Computed values

Within HSE06 on r²SCAN geometries, an O atom (bonded to 2 Ga; 3.07 Å from the defect) at an O vacancy (charge 0; the missing O was bonded to 2 In and 1 Zn; nearest metals Zn at 1.7 Å, In at 1.8 Å, In at 2.3 Å, Ga at 3.2 Å and Ga at 3.2 Å) in amorphous InGaZnO4 cooled from the melt at 270 K/ps (remark: such values missed their lab check; a learned potential made the glass) is found to have a ¹⁷O QCC (C_Q) of 4.90 MHz.

An O atom (bonded to 4 In; 3.86 Å from the defect) at interstitial H (charge +1; as a hydroxyl; nearest metals In at 2.5 Å, In at 2.6 Å, In at 2.6 Å, In at 2.9 Å and In at 3.1 Å) in amorphous In-Ga-Zn oxide (In:Ga:Zn = 10:1:1) was studied in HSE06 on r²SCAN geometries (remark: such values missed their lab check; a learned potential made the glass), where its ¹⁷O QCC (C_Q) equals -3.04 MHz.

Within r²SCAN, an O atom (neighbours Ga at 1.81 Å (which has 4 O), Zn at 1.91 Å (4 O), Zn at 1.93 Å (4 O); 2.6 Å from the defect) at interstitial H (charge -1; as H on metal; nearest metals Zn at 1.6 Å, Zn at 1.8 Å, Zn at 2.8 Å, Zn at 3.2 Å and Ga at 3.3 Å) in non-crystalline Ga-Zn oxide of metal composition Ga:Zn = 1:2 (remark: such values missed their lab check; a learned potential made the glass; usually not the lowest form at this charge; includes a lasting rearrangement of the glass) is found to have a ¹⁷O QCC (C_Q) of 6.29 MHz and an asymmetry parameter η of the electric field gradient tensor of 0.14.

An O atom (bonded to 2 In and 2 Zn; 2.78 Å from the defect) at an O vacancy holding one H (charge +1; as H on metal; the missing O was bonded to 1 In and 3 Zn; nearest metals Zn at 1.9 Å, Zn at 2.0 Å, Zn at 2.2 Å, In at 2.4 Å and Zn at 3.0 Å) in non-crystalline In-Zn oxide of metal composition In:Zn = 1:1 was studied in LAK on r²SCAN geometries (remark: such values missed their lab check; a learned potential made the glass), where its ¹⁷O QCC (C_Q) equals -2.08 MHz.

Within r²SCAN with semicore states, an O atom (bonded to 1 In and 3 Ga at 1.91 to 2.25 Å) in a-InGaZnO (In:Ga:Zn = 4:2:3) (defect-free, melt-quenched sample 6) (remark: such values missed their lab check; a learned potential made the glass) is found to have a ¹⁷O QCC (C_Q) of 2.51 MHz.

An O atom (bonded to 3 Ga; 3.39 Å from the defect) (the lower in coupling of 2 such) at an O vacancy (charge 0; the missing O was bonded to 3 Ga; nearest metals Ga at 1.7 Å, Ga at 1.9 Å, Ga at 3.1 Å, Ga at 3.2 Å and Ga at 3.7 Å) in amorphous Ga2O3 was studied in LAK on r²SCAN geometries (remark: such values missed their lab check; a learned potential made the glass; includes a lasting rearrangement of the glass), where its ¹⁷O QCC (C_Q) equals 4.71 MHz.

An O atom (bonded to 1 In and 2 Ga; 2.63 Å from the defect) at an O vacancy holding one H (charge +1; as H on metal; the missing O was bonded to 1 In and 3 Ga; nearest metals Ga at 1.8 Å, In at 2.0 Å, Ga at 2.5 Å, Ga at 2.7 Å and Ga at 3.0 Å) in amorphous In-Ga oxide (In:Ga = 1:1) was studied in HSE06 on r²SCAN geometries (remark: such values missed their lab check; a learned potential made the glass), where its ¹⁷O QCC (C_Q) equals 5.38 MHz.

An O atom (bonded to 1 In and 3 Zn; 3.24 Å from the defect) at interstitial H (charge -1; as a hydroxyl; nearest metals In at 2.5 Å, In at 2.6 Å, Zn at 2.6 Å, Zn at 2.7 Å and In at 2.9 Å) in a-InGaZnO (In:Ga:Zn = 5:1:6) was studied in r²SCAN (remark: such values missed their lab check; a learned potential made the glass; it may ionize in a larger cell; metals trap two of the electrons, and in HSE06 such forms are almost never as stable as charge +1; includes a lasting rearrangement of the glass; the sign means little, as η is near 1), where its ¹⁷O QCC (C_Q) equals -1.84 MHz and its asymmetry parameter η of the electric field gradient tensor equals 1.

An O atom (neighbours In at 2.05 Å (which has 4 O), In at 2.07 Å (5 O), In at 2.12 Å (5 O); 2.22 Å from the defect) at an O vacancy (charge +2; the missing O was bonded to 2 In and 2 Ga; nearest metals In at 2.2 Å, In at 2.5 Å, Ga at 2.5 Å, Ga at 2.6 Å and In at 3.0 Å) in a-InGaZnO (In:Ga:Zn = 2:1:1) was studied in LAK on r²SCAN geometries (remark: such values missed their lab check; a learned potential made the glass; includes a lasting rearrangement of the glass), where its ¹⁷O QCC (C_Q) equals 4.71 MHz and its asymmetry parameter η of the electric field gradient tensor equals 0.54.

Within r²SCAN, an O atom (bonded to 1 In and 3 Zn; 3.37 Å from the defect) at an O vacancy (charge 0; the missing O was bonded to 1 Ga and 3 Zn; nearest metals Ga at 1.6 Å, Zn at 1.6 Å, Zn at 1.9 Å, Zn at 2.5 Å and Zn at 3.3 Å) in a-InGaZnO (In:Ga:Zn = 1:3:6) (remark: such values missed their lab check; a learned potential made the glass) is found to have a ¹⁷O QCC (C_Q) of -2.81 MHz and an asymmetry parameter η of the electric field gradient tensor of 0.47.

Within HSE06 on r²SCAN geometries, an O atom (bonded to 2 In, 1 Ga and 1 Zn at 1.90 to 2.35 Å) in a-InGaZnO (In:Ga:Zn = 3:1:1) (defect-free, melt-quenched sample 2) (remark: such values missed their lab check; a learned potential made the glass) is found to have a ¹⁷O QCC (C_Q) of 2.68 MHz.

An O atom (bonded to 3 In and 1 Zn; 2.95 Å from the defect) at an O vacancy holding one H (charge +1; as H on metal; the missing O was bonded to 4 In; nearest metals In at 2.1 Å, In at 2.3 Å, In at 2.3 Å, In at 2.5 Å and Ga at 3.5 Å) in a-InGaZnO (In:Ga:Zn = 3:1:2) was studied in LAK on r²SCAN geometries (remark: such values missed their lab check; a learned potential made the glass; the sign means little, as η is near 1), where its ¹⁷O QCC (C_Q) equals 2.66 MHz.

Within LAK on r²SCAN geometries, an O atom (bonded to 2 In and 2 Zn at 1.95 to 2.37 Å) in a-InGaZnO (In:Ga:Zn = 1:1:2) (defect-free, melt-quenched sample 4) (remark: such values missed their lab check; a learned potential made the glass; the sign means little, as η is near 1) is found to have a ¹⁷O QCC (C_Q) of -1.84 MHz.

Within LAK on r²SCAN geometries, an O atom (bonded to 3 In; to 3 In and 1 Ga without the defect; 2.86 Å from the defect) at an O vacancy (charge +2; the missing O was bonded to 2 In and 2 Zn; nearest metals In at 2.4 Å, Zn at 2.7 Å, In at 2.8 Å, Zn at 3.2 Å and In at 3.6 Å) in a-InGaZnO (In:Ga:Zn = 2:1:2) (remark: such values missed their lab check; a learned potential made the glass; includes a lasting rearrangement of the glass) is found to have a ¹⁷O QCC (C_Q) of 3.98 MHz.

Within HSE06 on r²SCAN geometries, an O atom (bonded to 4 Zn; 3.39 Å from the defect) at an O vacancy holding two H (charge +2; as one H on metal and a hydroxyl; the missing O was bonded to 2 In and 2 Zn; nearest metals Zn at 2.0 Å, In at 2.1 Å, In at 2.6 Å, Zn at 3.0 Å and Zn at 3.0 Å) in non-crystalline In-Zn oxide of metal composition In:Zn = 1:2 (remark: such values missed their lab check; a learned potential made the glass) is found to have a ¹⁷O QCC (C_Q) of 2.92 MHz.

An O atom (bonded to 3 In; 3.26 Å from the defect) at an O vacancy holding one H (charge +1; as H on metal; the missing O was bonded to 2 In, 1 Ga and 1 Zn; nearest metals In at 2.0 Å, In at 2.2 Å, Zn at 2.5 Å, Ga at 2.8 Å and Zn at 3.6 Å) in a-InGaZnO (In:Ga:Zn = 5:1:3) was studied in LAK on r²SCAN geometries (remark: such values missed their lab check; a learned potential made the glass; the structure isn't a minimum in HSE06), where its ¹⁷O QCC (C_Q) equals 5.41 MHz.

An O atom (bonded to 2 Ga and 1 Zn; 3.72 Å from the defect) at interstitial H (charge -1; as a hydroxyl; nearest metals Zn at 2.4 Å, In at 2.7 Å, Ga at 2.7 Å, Zn at 2.7 Å and In at 2.8 Å) in amorphous In-Ga-Zn oxide (In:Ga:Zn = 1:3:2) was studied in HSE06 on r²SCAN geometries (remark: such values missed their lab check; a learned potential made the glass; metals trap two of the electrons, and in HSE06 such forms are almost never as stable as charge +1; includes a lasting rearrangement of the glass), where its ¹⁷O QCC (C_Q) equals -3.23 MHz.

An O atom (bonded to 2 In and 2 Ga; 2.77 Å from the defect) at interstitial H (charge -1; as H on metal; nearest metals Ga at 1.6 Å, Ga at 2.2 Å, Ga at 3.2 Å, Ga at 3.3 Å and In at 3.4 Å) in amorphous In-Ga-Zn oxide (In:Ga:Zn = 1:4:1) was studied in LAK on r²SCAN geometries (remark: such values missed their lab check; a learned potential made the glass; usually not the lowest form at this charge; includes a lasting rearrangement of the glass), where its ¹⁷O QCC (C_Q) equals -1.73 MHz.

Within HSE06 on r²SCAN geometries, an O atom (bonded to 4 In at 2.06 to 2.26 Å) in non-crystalline In-Ga oxide of metal composition In:Ga = 3:1 (defect-free, melt-quenched sample 2) (remark: such values missed their lab check; a learned potential made the glass) is found to have a ¹⁷O QCC (C_Q) of -2.84 MHz.

Within LAK on r²SCAN geometries, an O atom (bonded to 3 In; 1.79 Å from the defect) at interstitial H (charge +1; as a hydroxyl; nearest metals In at 2.5 Å, In at 2.7 Å, In at 2.7 Å, In at 2.9 Å and Ga at 2.9 Å) in amorphous In-Ga-Zn oxide (In:Ga:Zn = 3:2:1) (remark: such values missed their lab check; a learned potential made the glass) is found to have a ¹⁷O QCC (C_Q) of 4.50 MHz.

Within HSE06 on r²SCAN geometries, an O atom (bonded to 4 Ga; to 3 Ga without the defect; 3.72 Å from the defect) at an O vacancy (charge 0; the missing O was bonded to 3 Ga; nearest metals Ga at 1.5 Å, Ga at 1.6 Å, Ga at 2.2 Å, Ga at 3.4 Å and Ga at 3.7 Å) in non-crystalline Ga-Zn oxide of metal composition Ga:Zn = 5:1 (remark: such values missed their lab check; a learned potential made the glass) is found to have a ¹⁷O QCC (C_Q) of 3.22 MHz.